MS0 run on monoclinic monocalcium aluminate [#11], Fe_{Al} center (site 1 of 2), 1 of 8 replaced finished: net spin magnetic moment per cell = 3 μ_B, highest spin moment of any atom = 2.724 μ_B
BEEF-vdW run on trigonal V₂AlF₉ [#164], Ti_{V} center, 1 of 6 replaced finished: net spin magnetic moment per cell = 11 μ_B, highest spin moment of any atom = 2.009 μ_B
r2SCAN meta-GGA run on tetragonal Sc₆RuCo [#139], V_{Sc}[0] center (4-fold site), calculated in a cell of 32 atoms (remark: doubtful) finished: net spin magnetic moment per cell = 10.46 μ_B
DFT (PBEsol) run on tetragonal Ba₈AgAs₅ [#82], Ag_{As}[0] center (site 1 of 2), calculated in a cell of 28 atoms (remark: doubtful: the moment doesn't fit the electron count, so bands are partly filled on this k-mesh) finished: net spin magnetic moment per cell = 1.111 μ_B, highest spin moment of any atom = 0.070 μ_B
DFT (PBEsol) run on antiperovskite Ba₃SnO [#221], Cl_{O} center, 1 of 8 replaced (remark: doubtful) finished: net spin magnetic moment per cell = 0.384 μ_B, highest spin moment of any atom = 0.006 μ_B
r2SCAN meta-GGA run on trigonal ScInAl₆N₈ [#156], V_{N}[0] center (site 1 of 8), calculated in a cell of 64 atoms (remark: doubtful) finished: net spin magnetic moment per cell = 0.250 μ_B, highest spin moment of any atom = 0.014 μ_B
LAK run on triclinic Ga₄Al₄NP₇ [#1], Pb_{Ga} center (site 3 of 4), 1 of 8 replaced (remark: doubtful: the moment doesn't fit the electron count, so bands are partly filled on this k-mesh) finished: net spin magnetic moment per cell = 0.778 μ_B, highest spin moment of any atom = 0.166 μ_B
DFT (PBEsol) run on In3Ga4P4As3 [R3m], Sn substituting for P (next to 4 In), 1 in 12 (remark: doubtful: it relaxed to a cell whose proportions differ from the given one's by over 8%) finished: net spin magnetic moment per cell = 0.551 μ_B, highest spin moment of any atom = 0.065 μ_B
mBJ run on rhombohedral MgCdTe₂ [#160], Ga_{Mg} center (site 1 of 2), 1 of 8 replaced (remark: doubtful: the moment doesn't fit the electron count, so bands are partly filled on this k-mesh) finished: net spin magnetic moment per cell = 0.557 μ_B, highest spin moment of any atom = 0.154 μ_B
DFT (PBEsol) run on Li14P2N6O3 [P-3], neutral Li vacancy (9-fold site), 25-atom cell finished: net spin magnetic moment per cell = 1 μ_B, highest spin moment of any atom = 0.141 μ_B
r2SCAN+rVV10 run on PbB2O3F2 [P31m], neutral F vacancy, 24-atom cell finished: net spin magnetic moment per cell = 0.999 μ_B, highest spin moment of any atom = 0.085 μ_B
M08-HX run on wurtzite magnesium telluride [#186], vanadium substitutional on Mg, 1 of 18 replaced finished: net spin magnetic moment per cell = 3 μ_B, highest spin moment of any atom = 2.658 μ_B
rVV10 run on H2VSeO5 [P-1], Sb substituting for Se, 1 in 4 finished: net spin magnetic moment per cell = 3 μ_B, highest spin moment of any atom = 0.724 μ_B
r2SCAN meta-GGA run on tetragonal BaSr₂Ti₃O₉ [#123], V_{Sr}[0] center, calculated in a cell of 30 atoms finished: net spin magnetic moment per cell = 1.997 μ_B, highest spin moment of any atom = 0.169 μ_B
r2SCAN meta-GGA run on rhombohedral Sc₆MoO₁₂ [#148], Mn_{Sc} center, 1 of 18 replaced finished: net spin magnetic moment per cell = 4 μ_B, highest spin moment of any atom = 3.393 μ_B
DFT (PBEsol) run on trigonal In₆GaAlN₈ [#156], Nᵢ[0] center, calculated in a cell of 32 atoms (remark: doubtful) finished: net spin magnetic moment per cell = 0.438 μ_B, highest spin moment of any atom = 0.123 μ_B